First-principles data

Task: estimate the transition-state theory with Eckart tunneling on r2SCAN-D4//ωB97X-D3(BJ) result for the gas-phase addition OsO4 + H2O → OsO3(OH)2 (remark: not checked against measurements; may be far slower at low pressure).
Answer: log₁₀[k∞(100 °C)/(cm³ molec⁻¹ s⁻¹)] -26.2, log₁₀[k∞(200 °C)/(cm³ molec⁻¹ s⁻¹)] -23.4, log₁₀[k∞(300 °C)/(cm³ molec⁻¹ s⁻¹)] -21.5 and log₁₀[k∞(400 °C)/(cm³ molec⁻¹ s⁻¹)] -20.1

Q: What does transition-state theory with Eckart tunneling on r2SCAN-D4//ωB97X-D3(BJ) give for the gas-phase ligand exchange MoO2Br2 + SiH2Cl2 → MoO2BrCl + SiH2BrCl (remark: not checked against measurements)?
A: The log₁₀[k∞(100 °C)/(cm³ molec⁻¹ s⁻¹)] is -30.2, the log₁₀[k∞(200 °C)/(cm³ molec⁻¹ s⁻¹)] is -27.0, the log₁₀[k∞(300 °C)/(cm³ molec⁻¹ s⁻¹)] is -24.9 and the log₁₀[k∞(400 °C)/(cm³ molec⁻¹ s⁻¹)] is -23.4.

Task: estimate the transition-state theory with Eckart tunneling on ωB97M-V//ωB97X-D3(BJ) result for the gas-phase ligand exchange Ga(C2H5)3 + Si2H6 → GaH(C2H5)2 + CH3CH2SiH2SiH3 (remark: not checked against measurements).
Answer: log₁₀[k∞(100 °C)/(cm³ molec⁻¹ s⁻¹)] -30.4, log₁₀[k∞(200 °C)/(cm³ molec⁻¹ s⁻¹)] -27.2, log₁₀[k∞(300 °C)/(cm³ molec⁻¹ s⁻¹)] -25.1 and log₁₀[k∞(400 °C)/(cm³ molec⁻¹ s⁻¹)] -23.6

Q: What does transition-state theory with Eckart tunneling on ωB97M-V//ωB97X-D3(BJ) give for the addition reaction VOCl₃ + SiH₄ → V(SiH₃)(OH)Cl₃ in the gas phase (remark: not checked against measurements; may be far slower at low pressure)?
A: The log₁₀[k∞(100 °C)/(cm³ molec⁻¹ s⁻¹)] is -36.6, the log₁₀[k∞(200 °C)/(cm³ molec⁻¹ s⁻¹)] is -31.8, the log₁₀[k∞(300 °C)/(cm³ molec⁻¹ s⁻¹)] is -28.6 and the log₁₀[k∞(400 °C)/(cm³ molec⁻¹ s⁻¹)] is -26.3.

Task: estimate the transition-state theory with Eckart tunneling on PBE0-D3(BJ)//ωB97X-D3(BJ) result for the gas-phase reaction Mo(cyclo[CH2CHCHCHCHCHCH])(CO)2 + Si(OH)2(OSiH3)2 → MoH(cyclo[CH2CHCHCHCHCHCH])(OSi(OH)(OSiH3)2)(CO)2 (second reactant: a molecular model of a geminal silanol; surface modeled: silica) (remark: not checked against measurements; overstated, as the saddle lies below the reactants).
Answer: log₁₀[k∞(100 °C)/(cm³ molec⁻¹ s⁻¹)] -15.4, log₁₀[k∞(200 °C)/(cm³ molec⁻¹ s⁻¹)] -15.8, log₁₀[k∞(300 °C)/(cm³ molec⁻¹ s⁻¹)] -15.9 and log₁₀[k∞(400 °C)/(cm³ molec⁻¹ s⁻¹)] -16.1

Task: estimate the transition-state theory with Eckart tunneling on PBE0-D3(BJ)//ωB97X-D3(BJ) result for the silylation channel of the gas-phase SnCl₂ + SiH₄ reaction leading to Sn(SiH₃)Cl + HCl (remark: not checked against measurements).
Answer: log₁₀[k∞(100 °C)/(cm³ molec⁻¹ s⁻¹)] -29.0, log₁₀[k∞(200 °C)/(cm³ molec⁻¹ s⁻¹)] -25.5, log₁₀[k∞(300 °C)/(cm³ molec⁻¹ s⁻¹)] -23.1 and log₁₀[k∞(400 °C)/(cm³ molec⁻¹ s⁻¹)] -21.5

Task: estimate the transition-state theory with Eckart tunneling on ωB97M-V//ωB97X-D3(BJ) result for the formation of CoH(CH₂CHCH₂)(NH₂)(CO)₂ from Co(CH₂CHCH₂)(CO)₂ and NH₃ by gas-phase oxidative addition (remark: this method missed its lab check on rates; may be far slower at low pressure).
Answer: log₁₀[k∞(100 °C)/(cm³ molec⁻¹ s⁻¹)] -33.8, log₁₀[k∞(200 °C)/(cm³ molec⁻¹ s⁻¹)] -29.5, log₁₀[k∞(300 °C)/(cm³ molec⁻¹ s⁻¹)] -26.7 and log₁₀[k∞(400 °C)/(cm³ molec⁻¹ s⁻¹)] -24.6

Task: estimate the transition-state theory with Eckart tunneling on ωB97M-V//ωB97X-D3(BJ) result for the gas-phase abstraction Ir(EtCp)(cod) + OH → Ir(cyclo[C(CH2CH2)CHCHCHCH])(cod) + H2O (cod: 1,5-cyclooctadiene) (remark: not checked against measurements; overstated, as the saddle lies below the reactants).
Answer: log₁₀[k∞(100 °C)/(cm³ molec⁻¹ s⁻¹)] -12.1, log₁₀[k∞(200 °C)/(cm³ molec⁻¹ s⁻¹)] -12.4, log₁₀[k∞(300 °C)/(cm³ molec⁻¹ s⁻¹)] -12.6 and log₁₀[k∞(400 °C)/(cm³ molec⁻¹ s⁻¹)] -12.7

Task: estimate the transition-state theory with Eckart tunneling on ωB97M-V//ωB97X-D3(BJ) result for the gas-phase reaction MoOF4 + cyclo[NHSiH2NHSiH2] → Mo(cyclo[NSiH2NHSiH2])(OH)F4 (second reactant: a molecular model of a silazane ring of two Si; surface modeled: silicon nitride) (remark: not checked against measurements; a structure keeps a stray imaginary mode).
Answer: log₁₀[k∞(100 °C)/(cm³ molec⁻¹ s⁻¹)] -34.1, log₁₀[k∞(200 °C)/(cm³ molec⁻¹ s⁻¹)] -30.1, log₁₀[k∞(300 °C)/(cm³ molec⁻¹ s⁻¹)] -27.5 and log₁₀[k∞(400 °C)/(cm³ molec⁻¹ s⁻¹)] -25.6

Q: What does transition-state theory with Eckart tunneling on PBE0-D3(BJ)//ωB97X-D3(BJ) give for the homogeneous gas reaction in which Al(C₂H₅)₃ and SiH₂Cl₂ swap ligands to yield Al(C₂H₅)₂Cl and SiH₂ClCH₂CH₃ (remark: not checked against measurements)?
A: The log₁₀[k∞(100 °C)/(cm³ molec⁻¹ s⁻¹)] is -21.5, the log₁₀[k∞(200 °C)/(cm³ molec⁻¹ s⁻¹)] is -20.3, the log₁₀[k∞(300 °C)/(cm³ molec⁻¹ s⁻¹)] is -19.5 and the log₁₀[k∞(400 °C)/(cm³ molec⁻¹ s⁻¹)] is -18.8.

Q: What does transition-state theory with Eckart tunneling on r2SCAN-D4//ωB97X-D3(BJ) give for the silylation channel of the gas-phase CuI + SiH₄ reaction leading to Cu(SiH₃) + HI (remark: not checked against measurements)?
A: The log₁₀[k∞(100 °C)/(cm³ molec⁻¹ s⁻¹)] is -21.6, the log₁₀[k∞(200 °C)/(cm³ molec⁻¹ s⁻¹)] is -18.9, the log₁₀[k∞(300 °C)/(cm³ molec⁻¹ s⁻¹)] is -17.0 and the log₁₀[k∞(400 °C)/(cm³ molec⁻¹ s⁻¹)] is -15.8.

Task: estimate the transition-state theory with Eckart tunneling on PW6B95-D3(BJ)//ωB97X-D3(BJ) result for the gas-phase reaction Si(CH3)3(NHSi(CH3)3) + Si(OH)(NH2)3 → Si(CH3)3(OSi(NH2)3) + Si(CH3)3(NH2) (second reactant: a molecular model of a silanol on nitride; surface modeled: silicon nitride) (remark: not checked against measurements).
Answer: log₁₀[k∞(100 °C)/(cm³ molec⁻¹ s⁻¹)] -29.5, log₁₀[k∞(200 °C)/(cm³ molec⁻¹ s⁻¹)] -27.0, log₁₀[k∞(300 °C)/(cm³ molec⁻¹ s⁻¹)] -25.3 and log₁₀[k∞(400 °C)/(cm³ molec⁻¹ s⁻¹)] -24.2

Q: What does transition-state theory with Eckart tunneling on r2SCAN-D4//ωB97X-D3(BJ) give for the addition reaction MoO₂Cl₂ + SiH₄ → MoO(SiH₃)(OH)Cl₂ in the gas phase (remark: not checked against measurements; may be far slower at low pressure)?
A: The log₁₀[k∞(100 °C)/(cm³ molec⁻¹ s⁻¹)] is -36.2, the log₁₀[k∞(200 °C)/(cm³ molec⁻¹ s⁻¹)] is -31.5, the log₁₀[k∞(300 °C)/(cm³ molec⁻¹ s⁻¹)] is -28.3 and the log₁₀[k∞(400 °C)/(cm³ molec⁻¹ s⁻¹)] is -26.0.

Task: estimate the transition-state theory with Eckart tunneling on PBE0-D3(BJ)//ωB97X-D3(BJ) result for the gas-phase addition WOF4 + BH3 → WH(BH2O)F4 (remark: not checked against measurements; overstated, as the saddle lies below the reactants; may be far slower at low pressure).
Answer: log₁₀[k∞(100 °C)/(cm³ molec⁻¹ s⁻¹)] -12.5, log₁₀[k∞(200 °C)/(cm³ molec⁻¹ s⁻¹)] -12.6, log₁₀[k∞(300 °C)/(cm³ molec⁻¹ s⁻¹)] -12.6 and log₁₀[k∞(400 °C)/(cm³ molec⁻¹ s⁻¹)] -12.6

Task: estimate the transition-state theory with Eckart tunneling on PBE0-D3(BJ)//ωB97X-D3(BJ) result for the gas-phase abstraction Al(CH3CH(CH3)O)(CH3)2 + CH3 → Al(CH3CH(CH3)O)(CH2)(CH3) + CH4.
Answer: log₁₀[k∞(100 °C)/(cm³ molec⁻¹ s⁻¹)] -17.6, log₁₀[k∞(200 °C)/(cm³ molec⁻¹ s⁻¹)] -16.9, log₁₀[k∞(300 °C)/(cm³ molec⁻¹ s⁻¹)] -16.3 and log₁₀[k∞(400 °C)/(cm³ molec⁻¹ s⁻¹)] -15.9

Q: What does transition-state theory with Eckart tunneling on ωB97M-V//ωB97X-D3(BJ) give for the gas-phase silylation InF3 + SiH4 → In(SiH3)F2 + HF (remark: not checked against measurements)?
A: The log₁₀[k∞(100 °C)/(cm³ molec⁻¹ s⁻¹)] is -24.4, the log₁₀[k∞(200 °C)/(cm³ molec⁻¹ s⁻¹)] is -21.9, the log₁₀[k∞(300 °C)/(cm³ molec⁻¹ s⁻¹)] is -20.2 and the log₁₀[k∞(400 °C)/(cm³ molec⁻¹ s⁻¹)] is -18.9.

Q: What does transition-state theory with Eckart tunneling on PBE0-D3(BJ)//ωB97X-D3(BJ) give for the gas-phase protolysis TiI4 + (CH3)3CNH2 → Ti((CH3)3CNH)I3 + HI (remark: the same calculation in ωB97M-V missed its lab check on rates)?
A: The log₁₀[k∞(100 °C)/(cm³ molec⁻¹ s⁻¹)] is -19.5, the log₁₀[k∞(200 °C)/(cm³ molec⁻¹ s⁻¹)] is -18.6, the log₁₀[k∞(300 °C)/(cm³ molec⁻¹ s⁻¹)] is -17.9 and the log₁₀[k∞(400 °C)/(cm³ molec⁻¹ s⁻¹)] is -17.4.

Q: What does transition-state theory with Eckart tunneling on PW6B95-D3(BJ)//ωB97X-D3(BJ) give for the silylation channel of the gas-phase Nb(CH₃O)₅ + SiH₄ reaction leading to Nb(CH₃O)₄(SiH₃) + CH₃OH (remark: not checked against measurements)?
A: The log₁₀[k∞(100 °C)/(cm³ molec⁻¹ s⁻¹)] is -31.0, the log₁₀[k∞(200 °C)/(cm³ molec⁻¹ s⁻¹)] is -27.3, the log₁₀[k∞(300 °C)/(cm³ molec⁻¹ s⁻¹)] is -24.9 and the log₁₀[k∞(400 °C)/(cm³ molec⁻¹ s⁻¹)] is -23.1.

Q: What does transition-state theory with Eckart tunneling on PW6B95-D3(BJ)//ωB97X-D3(BJ) give for the gas-phase abstraction MoBr4 + H → MoBr3 + HBr (remark: not checked against measurements)?
A: The log₁₀[k∞(100 °C)/(cm³ molec⁻¹ s⁻¹)] is -11.1, the log₁₀[k∞(200 °C)/(cm³ molec⁻¹ s⁻¹)] is -10.9, the log₁₀[k∞(300 °C)/(cm³ molec⁻¹ s⁻¹)] is -10.6 and the log₁₀[k∞(400 °C)/(cm³ molec⁻¹ s⁻¹)] is -10.5.

Q: What does transition-state theory with Eckart tunneling on ωB97M-V//ωB97X-D3(BJ) give for the formation of RhH(OH)Cl(CO) from RhCl(CO) and H₂O by gas-phase oxidative addition (remark: this method missed its lab check on rates; needs a change of spin, so may be far slower; may be far slower at low pressure)?
A: The log10 k_HPL (singlet pathway, T = 100 °C, k in cm³/molecule/s) is -21.7, the log10 k_HPL (singlet pathway, T = 200 °C, k in cm³/molecule/s) is -19.8, the log10 k_HPL (singlet pathway, T = 300 °C, k in cm³/molecule/s) is -18.5 and the log10 k_HPL (singlet pathway, T = 400 °C, k in cm³/molecule/s) is -17.6.

Q: What does transition-state theory with Eckart tunneling on ωB97M-V//ωB97X-D3(BJ) give for the gas-phase oxidative addition RhCp + Si2H6 → Rh(SiH3)2Cp (remark: this method missed its lab check on rates; in ωB97M-V at 300 °C it's limited by collisions, so only an upper bound; needs a change of spin, so may be far slower; overstated, as the saddle lies below the reactants; may be far slower at low pressure; a path in another spin may be far faster)?
A: The log10(k∞/cm³ molecule⁻¹ s⁻¹) at 100 °C on the triplet surface is -9.5, the log10(k∞/cm³ molecule⁻¹ s⁻¹) at 200 °C on the triplet surface is -9.4, the log10(k∞/cm³ molecule⁻¹ s⁻¹) at 300 °C on the triplet surface is -9.4 and the log10(k∞/cm³ molecule⁻¹ s⁻¹) at 400 °C on the triplet surface is -9.4.

Q: What does transition-state theory with Eckart tunneling on PBE0-D3(BJ)//ωB97X-D3(BJ) give for the gas-phase reaction HfCpCl3 + B(OH)(OSiH3)2 → Hf(OB(OSiH3)2)Cl3 + CpH (second reactant: a molecular model of boron's hydroxyl; surface modeled: silica) (remark: not checked against measurements; another of the model's groups binds in the highest saddle, which may lie too low; part of the path wasn't followed, so the barrier may be higher)?
A: The log₁₀[k∞(100 °C)/(cm³ molec⁻¹ s⁻¹)] is -26.3, the log₁₀[k∞(200 °C)/(cm³ molec⁻¹ s⁻¹)] is -24.4, the log₁₀[k∞(300 °C)/(cm³ molec⁻¹ s⁻¹)] is -23.1 and the log₁₀[k∞(400 °C)/(cm³ molec⁻¹ s⁻¹)] is -22.1.

Task: estimate the transition-state theory with Eckart tunneling on PBE0-D3(BJ)//ωB97X-D3(BJ) result for the gas-phase oxidative addition MoCl4 + H2 → MoH2Cl4 (remark: the same calculation in ωB97M-V missed its lab check on rates; part of the path wasn't followed, so the barrier may be higher; needs a change of spin, so may be far slower; may be far slower at low pressure).
Answer: log10 k_HPL (singlet pathway, T = 100 °C, k in cm³/molecule/s) -40.0, log10 k_HPL (singlet pathway, T = 200 °C, k in cm³/molecule/s) -34.0, log10 k_HPL (singlet pathway, T = 300 °C, k in cm³/molecule/s) -30.2 and log10 k_HPL (singlet pathway, T = 400 °C, k in cm³/molecule/s) -27.4

Task: estimate the transition-state theory with Eckart tunneling on PBE0-D3(BJ)//ωB97X-D3(BJ) result for the homogeneous gas reaction in which Ga(CH₃)₃ and TiCl₄ swap ligands to yield Ga(CH₃)₂Cl and Ti(CH₃)Cl₃ (remark: not checked against measurements; a lower saddle may exist).
Answer: log₁₀[k∞(100 °C)/(cm³ molec⁻¹ s⁻¹)] -16.8, log₁₀[k∞(200 °C)/(cm³ molec⁻¹ s⁻¹)] -16.5, log₁₀[k∞(300 °C)/(cm³ molec⁻¹ s⁻¹)] -16.3 and log₁₀[k∞(400 °C)/(cm³ molec⁻¹ s⁻¹)] -16.1